DFT results

| compound | space group | system | theory | remark | result |
|---|---|---|---|---|---|
| a-SiO₂ carrying 1.4 free OH nm⁻² | - | ligand transfer O* + Htfac → O-H* + tfac* (tfac = trifluoroacetylacetonate), which hands tfac to a top Si atom (originally bonded to 4 O), 1.45 nm² cell | r2SCAN+rVV10 | one patch of a glass that a learned potential made; other bonds change too; the site is in a strained three-membered ring; the surface is metastable, as it has a lower form | bond distance of the new O–Si bond in the final state 1.65 Å; bond distance of the new H–O bond in the final state 0.97 Å |
| YSi | #63 | vacancy-mediated Si self-diffusion jump, 2.5 Å jump with fractional vector 0, -0.15, -0.5 | PBEsol + a wind-force scattering model | the same calculation in r2SCAN missed its lab check; not relaxed in its magnetic state; its sign is often wrong in transition metals | electron-wind coefficient K = Z*_wind ρ for current along the jump (negative for a push along the electron flow) 82 μΩ-cm |
| Al₀.₇₅Sc₀.₂₅N:La (8.33 cat%), layered hexagonal structure with the layers fixed flat | - | clamped to the wurtzite phase's (0001) plane at +3% biaxial strain, one quasi-random Al32Sc12La4N48 cell | DFT (LDA) | not checked against measurements | unit-cell edge length a 3.370 Å; lattice parameter c 4.447 Å |
| amorphous HfO₂ with 6.7×10¹⁴ OH/cm² | - | reaction [C4H9S]* + Hf(MeCp)2Me2 → Me* + [C4H9S]Hf(MeCp)2Me (Hf(MeCp)2Me2 = dimethylbis(methylcyclopentadienyl)hafnium) at a full inhibitor layer of butanethiol (bound by BuSH + OH* → C4H9S* + H2O; 3.3 per nm²), 1.19 nm² cell | rev-vdW-DF2//r2SCAN+rVV10 | not checked against measurements; one patch of a glass that a learned potential made; the separated products may be too high | reaction energy between isolated reactants and isolated products 0.41 eV |
| zinc-blende AlP | #216 | point defect Si(Al), charge +1, no free-carrier scattering, 1e20 defects/cm³ | HSE06 (partly with r2SCAN force constants) + T-matrix and Boltzmann transport | the same calculation in r2SCAN missed its lab check on dopants that give free carriers; the defect's scattering is probably a little low | average phonon-defect scattering rate at 1 THz 0.012 ns⁻¹; average phonon-defect scattering rate at 1.5 THz 0.064 ns⁻¹; average phonon-defect scattering rate at 2 THz 0.24 ns⁻¹; average phonon-defect scattering rate at 3 THz 2.8 ns⁻¹; average phonon-defect scattering rate at 4 THz 16 ns⁻¹; average phonon-defect scattering rate at 6 THz 36 ns⁻¹ |
| reaction Al(Me-amd)(CH3)2* → Al(Me-amd)(CH3)* + CH3* on Ni(111) | - | Me-amd: N,N'-dimethylacetamidinate | harmonic transition-state theory on r2SCAN+rVV10//rev-vdW-DF2 | the same calculation in rev-vdW-DF2 missed its lab check on barriers | log10 of the rate constant of the forward reaction in s⁻¹ at 200 °C 12.6; log10 of the rate constant of the forward reaction in s⁻¹ at 300 °C 12.6; log10 of the rate constant of the forward reaction in s⁻¹ at 400 °C 12.6; log10 of the site-normalized backward rate constant in s⁻¹ at unit coverages, 300 °C 8.8; log10 of the reactive sticking probability at 300 °C 0.0 |
| adsorbed SiH₃SiH₂ on Mo(110) with preadsorbed Cl at 8.9 atoms/nm² | - | 1.12 nm² cell | rev-vdW-DF2 | an adsorbed state may be short-lived | net charge of the adsorbed species by Bader analysis -0.11 e; adsorbate-induced work function change 0.35 eV; highest adsorbate normal-mode frequency (harmonic approximation) 2182 1/cm |
| amorphous WO3 with 4.1 OH per nm² (a model of tungsten's native oxide) | - | reaction O-H* + MoCl5 → O-MoCl4* + HCl at a full inhibitor layer of butylphosphonic acid (bound by BuPO3H2 + OH* → PC4H10O3* + H2O; 1.4 per nm²), 1.46 nm² cell, gas at 10 Pa | transition-state theory on optB88-vdW//r2SCAN+rVV10 | not checked against measurements; from a constrained structure, not a true saddle; one patch of a glass that a learned potential made; the products lie above the transition state; the separated products may be too high; with estimated vibrations | log10 of the net turnover frequency in s⁻¹ at 250 °C, neglecting competing reactions -1.6; log10 of the net turnover frequency in s⁻¹ at 400 °C, neglecting competing reactions -0.9; log10 of the net turnover frequency in s⁻¹ at 550 °C, neglecting competing reactions -0.5 |
| gas-phase dissociation C(OH)2⁻ (in loosely held pieces) → C(OH) + OH⁻ | - | - | ωB97M-V//ωB97X-D3(BJ) | not checked against measurements | fragmentation energy at 0 K 4.41 eV |
| gas-phase reaction BMe2(CF3) → BMe(CF3) + Me | - | - | PBE0-D3(BJ) | - | R(B-C_LG) in the reactant, LG = leaving group 1.550 Å; cumulative Wiberg-Mayer bond order of the leaving ligand to the remaining fragment 1.06; relaxed bond force constant k_relaxed for the bond that dissociates 392 N/m; atoms-in-molecules (AIM) charge on the leaving ligand in the reactant -0.63 e; ΔE_elec for dissociation into unrelaxed fragments 504 kJ mol⁻¹ |
| gaseous ZnCl(OEt)⁺ | - | doublet, cation of: chloro(ethoxo)zinc | ωB97X-D3(BJ) | - | zinc–chlorine distance 2.043 Å; zinc–oxygen distance 1.900 Å; Cl–Zn–O angle 179 degrees |
| the gas-phase reaction TiCp(OMe)3 + H2O → TiCp(OH)(OMe)2 + MeOH | - | - | transition-state theory on PBE0-D3(BJ) | not checked against measurements; the barrier from the reactants' complex may be much higher | decadic logarithm of the rate per molecule (s⁻¹) at T = 200 °C with 100 Pa of the co-reactant -2.0; decadic logarithm of the rate per molecule (s⁻¹) at T = 300 °C with 100 Pa of the co-reactant -1.3; decadic logarithm of the rate per molecule (s⁻¹) at T = 400 °C with 100 Pa of the co-reactant -0.8 |
| substitutional chlorine impurity (Cl_O) in low-density (5.53 g cm⁻³) amorphous InGaZnO₄ | - | at an O site originally bonded to Ga at 1.85 Å, Zn at 1.93 Å, In at 2.14 Å, Fermi level at the conduction band minimum, against ½Cl2 and ½O2 | DFT-HSE06 | a learned potential made the glass; not checked against measurements; one site in one model; the ion has left its site, so it's more like an interstitial near a neutral vacancy; includes a lasting rearrangement of the glass | E_f (q = -1) 1.60 eV |
| surface reaction SiI₂N(C(CH₃)(NCH₃))(CH₃)(ads) → SiIN(C(CH₃)(NCH₃))(CH₃)(ads) + I(ads) on IrSi(011) with Si termination (lattice parameters b < a < c) | - | - | optB88-vdW//rev-vdW-DF2 | not checked against measurements | reaction energy E_rxn, non-interacting separate adsorbates -0.78 eV |
| amorphous In-Ga-O with In:Ga = 1:1 | - | In atom (bonded to 6 O; 3.77 Å from the defect) at interstitial H (charge +1; as a hydroxyl; nearest metals Ga at 2.5 Å, Ga at 2.6 Å, In at 2.7 Å, In at 3.0 Å and In at 3.0 Å) | DFT-r2SCAN | not checked against measurements; a learned potential made the glass; without the cell's charged background, about 0.2 eV higher per unit of positive charge; with the core hole its sign may differ | initial-state In 1s binding energy relative to the average for indium in the defect-free film 0.28 eV; In 1s BE shift (initial state only, same atom, defective minus pristine) 0.16 eV |
| isolated neutral Al–Mo diatomic system | - | lowest electronic state found, spin-unrestricted | scalar-relativistic r2SCAN | - | 2M_S at R = 0.5 Å 1; 2M_S at R = 0.6 Å 1; 2M_S at R = 0.8 Å 1; 2M_S at R = 0.9 Å 1; 2M_S at R = 1 Å 1; 2M_S at R = 1.1 Å 1 |